Simulation summary

We ran ωB97M-V/SMD//B3LYP-D4 with no outer waters on aqueous [WOCl2(OH)(H2O)2] (distorted octahedral, doublet) and found that its integrated spin density on W is 0.95.
When aqueous [WOF2(OH)(H2O)2] (distorted octahedral, doublet) is calculated with ωB97M-V/SMD//B3LYP-D4 with no outer waters, the integrated spin density on W is 0.94.